We ran PBEsol on Co3PdNi6 [P21/m, No. 11] and found that its calculated band gap is 0.0 eV.
We ran HSE06 on Cs4Bi2O5 [Cm, No. 8] and found that its calculated band gap is 3.9 eV.